Simulation summary

crystal	space group	system	method	remark	result
Sb1 Se1	Imm2, #44	-1.5% biaxial strain in the (010) plane	r2SCAN+D3(BJ)	-	DOS within ~0.2 eV of E_F 0.056 states/eV per atom; total energy per atom referenced to zero strain 5.006 meV atom⁻¹; mean in-plane stress (negative in compression) -1.918 GPa
Hf-Fe compound HfFe₂	Fd-3m, #227	-	HISS	-	DOS within ~0.2 eV of E_F 0.226 states/eV per atom; spin polarization around the Fermi energy 97.42 %; largest single-site spin moment (m_max) 3.031 μ_B
HfZrVS6	R3	-	MGGAC	-	DOS within ~0.2 eV of E_F 0.571 states/eV per atom; spin polarization around the Fermi energy 98.28 %; largest single-site spin moment (m_max) 1.286 μ_B
BaTiSe₃ (barium titanium selenide)	P4mm, #99	-	DFT-PBEsol	-	DOS within ~0.2 eV of E_F 0.285 states/eV per atom
Ru-Ni compound Ru₇Ni	P2/m, #10	on the lattice of Fe7Ni	DFT-HSE06	-	DOS within ~0.2 eV of E_F 0.795 states/eV per atom
silver indium selenide Ag₃InSe₂	R32, #155	-	DFT (LDA)	-	DOS within ~0.2 eV of E_F 0.147 states/eV per atom
titanium niobium nitride TiNb₄N₅	C2/m, #12	-	DFT (LDA)	-	DOS within ~0.2 eV of E_F 0.429 states/eV per atom
iron nickel gallium germanide Fe₄Ni₂GaGe	P-4m2, #115	-	DFT-PBEsol	-	DOS within ~0.2 eV of E_F 0.755 states/eV per atom; spin polarization around the Fermi energy -36.60 %; largest single-site spin moment (m_max) 2.602 μ_B
Hf2TaSe6	R-3	+0.8% biaxial strain in the (0001) plane	OFR2	-	DOS within ~0.2 eV of E_F 0.444 states/eV per atom
As1 Cs1 Sb2 Zn4	P4/mmm, #123	-	MS0	-	DOS within ~0.2 eV of E_F 0.128 states/eV per atom
molybdenum manganese tin carbide Mo₃MnSn₂C₂	P3m1, #156	on the lattice of Mo3MnGa2C2	DFT-PBEsol	-	DOS within ~0.2 eV of E_F 0.590 states/eV per atom; spin polarization around the Fermi energy -4.88 %; largest single-site spin moment (m_max) 0.305 μ_B
scandium manganese copper silicide Sc₂MnCuSi₄	Amm2, #38	+2.4% biaxial strain in the (001) plane	vdW-DF2	-	DOS within ~0.2 eV of E_F 0.477 states/eV per atom
Sc-Zr-Ni compound Sc₃ZrNi₂	P4/mmm, #123	-	WC	-	DOS within ~0.2 eV of E_F 1.105 states/eV per atom
Pu-Ni compound PuNi₅	P6/mmm, #191	-	mBEEF	-	DOS within ~0.2 eV of E_F 1.891 states/eV per atom; spin polarization around the Fermi energy 46.56 %; largest single-site spin moment (m_max) 4.926 μ_B
Zr-Ti-Au compound Zr₂Ti₂Au	Cmmm, #65	-	SOGGA	-	DOS within ~0.2 eV of E_F 1.059 states/eV per atom
Au-Cu-Bi compound Au₄CuBi₄	I-42m, #121	at 2 GPa	DFT-PBEsol	-	DOS within ~0.2 eV of E_F 0.457 states/eV per atom
S4 Se2 Ta1 V2	P3m1, #156	-	rev-vdW-DF2	-	DOS within ~0.2 eV of E_F 0.679 states/eV per atom; spin polarization around the Fermi energy -34.13 %; largest single-site spin moment (m_max) 0.761 μ_B
Er-Zr-Bi compound ErZrBi	P4/nmm, #129	-	DFT-r2SCAN	doubtful	DOS within ~0.2 eV of E_F 2.154 states/eV per atom
Sc-Au-Ga compound Sc₃Au₂Ga₄	C2/m, #12	-	r2SCAN+SOC	-	DOS within ~0.2 eV of E_F 0.448 states/eV per atom
Ti-Ga compound TiGa₃	Pm-3m, #221	on the lattice of TiAl3	HSE03	-	DOS within ~0.2 eV of E_F 0.511 states/eV per atom; average band velocity magnitude at E_F 5.913 10⁵ m/s
Tl2AsBi	I-42d	-2.4% biaxial strain in the (110) plane	DFT-r2SCAN	-	DOS within ~0.2 eV of E_F 0.125 states/eV per atom; total energy per atom referenced to zero strain 8.240 meV atom⁻¹; mean in-plane stress (negative in compression) -1.490 GPa
Mo-Co-Al compound MoCo₄Al₅	P4/mmm, #123	-3% biaxial strain in the (100) plane	DFT (LDA)	doubtful: the average over energy may be far from the value at the Fermi level itself, and can even change the other way	DOS within ~0.2 eV of E_F 0.595 states/eV per atom
RuSi	P4/nmm	-	GW (G0W0@PBEsol)	-	DOS within ~0.2 eV of E_F 0.404 states/eV per atom; average band velocity magnitude at E_F 4.524 10⁵ m/s
Co-Ni compound Co₃Ni	P-6m2, #187	+0.5% biaxial strain in the (0001) plane	PBEsol+SOC	-	DOS within ~0.2 eV of E_F 0.982 states/eV per atom; largest single-site spin moment (m_max) 1.637 μ_B; largest orbital moment magnitude on any atom 0.072 μ_B
potassium praseodymium oxide KPrO₂	R-3m, #166	-	DFT-PBEsol	-	DOS within ~0.2 eV of E_F 1.419 states/eV per atom; average band velocity magnitude at E_F 0.617 10⁵ m/s; spin polarization around the Fermi energy 100 %; largest single-site spin moment (m_max) 1.875 μ_B
Ca₂CuO₃ (dicalcium cuprate)	Immm, #71	at 10 GPa	DFT-HSE06	-	DOS within ~0.2 eV of E_F 0.084 states/eV per atom
Ca2Au4GaGe3	P-4m2	at 8 GPa	PBEsol+SOC	doubtful: the average over energy may be far from the value at the Fermi level itself, and can even change the other way	DOS within ~0.2 eV of E_F 0.365 states/eV per atom
Nb-Cu compound NbCu₂	Fd-3m, #227	-	r2SCAN+SOC	doubtful: the run may have ended in a false, metastable or unconverged electronic or spin state	DOS within ~0.2 eV of E_F 1.576 states/eV per atom; largest single-site spin moment (m_max) 0.001 μ_B
Zr-Ta-Nb compound ZrTaNb	P3m1, #156	-	TM	-	DOS within ~0.2 eV of E_F 1.433 states/eV per atom; average band velocity magnitude at E_F 2.902 10⁵ m/s
niobium molybdenum chromium nitride NbMoCr₂N₂	P4mm, #99	-	WC	-	DOS within ~0.2 eV of E_F 0.421 states/eV per atom
B2 plutonium monoselenide	-	-	PBEsol+SOC	-	DOS within ~0.2 eV of E_F 1.895 states/eV per atom; largest single-site spin moment (m_max) 5.234 μ_B; largest orbital moment magnitude on any atom 2.200 μ_B
hafnium cobalt boride Hf₂Co₆B	Fm-3m, #225	-	vdW-DF2	-	DOS within ~0.2 eV of E_F 0.601 states/eV per atom; spin polarization around the Fermi energy -36.23 %; largest single-site spin moment (m_max) 0.551 μ_B